At the r2SCAN on HSE06 geometries level, Li(Ga)-Mn(Ga) in wurtzite GaN (charge -2, spin 2, about Cs symmetry, nucleus: N with 1 Mn at 1.85 Å, 2 Ga at 1.89 Å and 1 Li at 2.16 Å, 1.85 Å from the atom with the most spin) (remark: in a test radical the isotropic part was over 25% off the all-electron value) shows a ¹⁴N isotropic hyperfine coupling constant of 0.89 MHz and a nitrogen-14 anisotropic hyperfine parameter (A∥ − a)/2 of -2.52 MHz. According to r2SCAN on HSE06 geometries, C on N's site next to Ti on Al's site in wurtzite AlN [P63mc] (charge +1, spin 1/2, about C3v symmetry, nucleus: N with 4 Al at 1.89 to 1.90 Å, 3.0 Å from the atom with the most spin, mean of 3 alike) (remark: in a test radical the isotropic part was over 25% off the all-electron value) has a ¹⁴N isotropic hyperfine coupling constant of 5.32 MHz and a nitrogen-14 anisotropic hyperfine parameter (A∥ − a)/2 of 3.13 MHz.